DFT results

At the vdW-DF2 level, FrCuF₃ [I4/mcm, No. 140] (remark: without LO-TO splitting) shows an ω_max(Γ) of 502 cm⁻¹.
According to LDA, a substitutional Bi impurity at the Sn site (Bi_Sn) in Mg₂SnZnO₄ [Pm, No. 6] (1 in every 4 substituted) (remark: doubtful: it includes the strain energy of another functional's geometry) has an energy of substitution of 1.55 eV.
At the r2SCAN level, a substitutional W impurity at the Hf site (W_Hf) in Hf₂InN [P6₃/mmc, No. 194] (1 in every 16 substituted) shows a unit-cell edge length a of 3.212 Å, a cell length c of 14.80 Å, an average distance from the dopant site to its 3 nearest neighbors of 2.247 Å and a relative variation of the volume per atom of -1.218 %.
According to AM05, Ba₂AlGa₃Se₈ [Pm, No. 6] (remark: doubtful: it includes the strain energy of another functional's geometry) has a mixing enthalpy with respect to Cccm BaGa₂Se₄ and Cccm BaAl₂Se₄ of 0.328 meV atom⁻¹.
At the r2SCAN+rVV10 level, the (110) surface of TiW4 [I4/m] (5.0 Å film) shows a specific surface energy of 4.34 J m-2.
At the vdW-DF-cx level, a (1 1 0)-oriented Heusler MnFe₂Al surface [Fm3̄m, No. 225] (d_slab = 7.9 Å) (remark: not the ground state) shows a DOS within ~0.2 eV of EF of 1.337 states/eV per atom, a spin polarization near the Fermi level of 14.99 % and a highest spin moment of any atom of 1.978 μ_B.
At the PBEsol level, a (1 1 0)-oriented Al₃PAsSb surface [C222₁, No. 20] (d_slab = 11.0 Å) shows a computed band gap Eg of 0.33 eV.
At the HSE06 level, the (010) surface of In3Al2N3P2 [Cm] (3.6 Å film) shows an ionization potential of 6.09 eV.
According to PBEsol, a (0001)-oriented BaMo₃Te₃ surface [P6₃/m, No. 176] (d_slab = 4.6 Å) has a CBM depth below vacuum of 3.89 eV.
According to r2SCAN, Au5Cu7 [C2/m] has a DOS within ~0.4 eV of EF of 0.274 states/eV per atom.
According to LDA, the (100) surface of Zr2Ti4MoN7 [C2/m] (9.6 Å film) has a work function φ of 3.39 eV.
At the PBEsol level, Hf₃Zr₃CoAlIn [P6̄, No. 174] shows a ΔEf of -0.29 eV atom⁻¹.
According to r2SCAN, a substitutional Bi impurity at the As site (Bi_As) in Ra₂HgAs₂ [P4/mbm, No. 127] (1 in every 12 substituted) has a unit-cell edge length a of 8.675 Å, a cell length c of 4.686 Å, an average distance from the dopant atom to the nearest neighboring atom of 2.731 Å and a relative variation of the volume per atom of 1.866 %.
According to r2SCAN, the (11-20) surface of Sc2N [P63mc] (9.6 Å film) has a work function φ of 3.13 eV.
At the HSE06 level, a (100) film of BaInP (about 8 Å thick (on the ordered crystal's own axes), with Sr for the outermost Ba) (remark: doubtful) shows a work function φ of 3.67 eV.
At the r2SCAN level, the (110) surface of Sr2InSn [Fm-3m] (11.3 Å film) (remark: doubtful) shows a DOS within ~0.2 eV of EF of 0.572 states/eV per atom.